Computed values

Crystal	Symmetry	Case	Theory	Remark	Result
Y,Mo-codoped polar orthorhombic HfO2 (Pca2₁) with 6.25% Y and 3.12% Mo on the cation sites	-	stress-free, one Hf29Y2MoO64 SQS, monodomain, 1 = long axis, 3 = polarization direction with fluorite as the nonpolar reference	r²SCAN+rVV10	not checked against measurements	stiffness tensor element c44 94 GPa; stiffness tensor element c55 92 GPa; stiffness tensor element c66 132 GPa
surface decomposition of CH3NH* to CH2NH* + H* on the Al termination of NiAl(100)	-	-	RPBE//rev-vdW-DF2	the barrier may be too low, as DFT didn't follow the whole path	activation barrier relative to the adsorbed reactant 1.20 eV
hydroxylated α-Al2O3(0001), with 15.3 bridging OH per nm²	-	C atom (in a molecule with no bond to the surface; bonded to N and 3 C; one of 2 alike) of intact adsorbed W(NtBu)2(NMe2)2, coverage 0.73 per nm²	r²SCAN+rVV10	-	C–N bond length 1.44 Å; smallest bonded C–C distance 1.53 Å; d_max(C–C) 1.54 Å; height above the topmost non-hydrogen atom of the adsorbate-free surface 3.9 Å
WC (tungsten carbide)	#187	Ca diffusion via vacancies, replacing tungsten, with a tungsten-site vacancy as its partner	PBEsol on r²SCAN geometries	not checked against measurements; activation energies built on it missed their lab check	migration barrier within the (001) plane 4.55 eV; upper bound on the migration barrier for three-dimensional diffusion 4.61 eV; energy of the highest solute–vacancy exchange transition state above the lowest-energy solute–vacancy pair 1.06 eV
an SnS-type monolayer of SnSiTe2 (Si and Te above, Sn and Te below)	-	uniform polarization reversal at fixed lattice	r2SCAN	not checked against measurements; the gap closes away from the polar form, so it's sensitive to the k-mesh	ferroelectric switching barrier 340.47 meV per 4-atom cell
single Ni atom adsorbed on Ta(110) at a biaxial strain of −1.5%	-	-	RPBE	not checked against measurements	adatom migration barrier for hopping in the most favorable direction 0.447 eV
SiHBr2* → SiHBr* + Br* on W(110)	-	-	RPBE//rev-vdW-DF2	-	activation barrier relative to the adsorbed reactant 0.01 eV
W(110)/monoclinic HfO2(010)/W(110) with an excess of 5.6 O atoms nm⁻²	-	O atom (bonded to 2 W at 2.04 to 2.11 Å and 1 Hf at 2.05 Å; 3.6 Å from the defect's centre; 1.6 Å into the monoclinic HfO2(010) from the electrode's outer plane) at H on O's site (1.8 Å into the monoclinic HfO2(010) from the electrode's outer plane) in a stack	r2SCAN	one small model of the interface; includes a wider rearrangement of the stack	ground-state QTAIM charge of O -1.24 e; electron gain Δn at the core-hole site (bands within ~1 eV of EF) -0.03
elementary step cyclo[CH2CHCHCH2CHCHCHCH]* → cyclo[CH2CHCHCHCHCHCHCH]* + H* on the Rh(100) surface	-	-	rev-vdW-DF2	this method missed its lab check	activation barrier relative to the adsorbed reactant 0.59 eV; Ea,app (from the gas-phase reactant) -3.15 eV
CuAu-I ordered GaInAs2	-	pair made of a Ga vacancy and a H interstitial (V(Ga)–H(i)), In and Ga in alternate (001) planes (the real alloy is mostly random), charge -2, Cs symmetry, local vibrational mode: the 3rd highest of 3, a bend or wag of H across its bond to As	r2SCAN	less sure, as it changed much with one k-point	harmonic wavenumber 500 cm⁻¹; harmonic vibrational frequency of the deuterated defect (H → D) 360 cm⁻¹
initially bare α-MoO3(010) slab carrying 3.1 adsorbed HBr per nm²	-	1.29 nm² supercell	HSE06//r²SCAN+rVV10	a rebuilt layer, which a real surface needn't reach; the slab may be too thin	change in vacuum level on surface modification, aligned to the potential in the slab interior -0.35 eV
AlN (aluminum nitride)	-	pair made of a Hf-on-Al substitution and a Mg-on-Al substitution (Hf(Al)–Mg(Al)), charge -1, spin 1/2, about Cs symmetry, nucleus: N with 4 Al at 1.87 to 1.90 Å, 3.55 Å from the atom with the most spin	r²SCAN on HSE06 geometries	in a test radical the isotropic part was over 25% off the all-electron value	isotropic ¹⁴N hfcc 28.5 MHz; ¹⁴N dipolar HFCC A_dip (A∥ = A_iso + 2A_dip) 1.67 MHz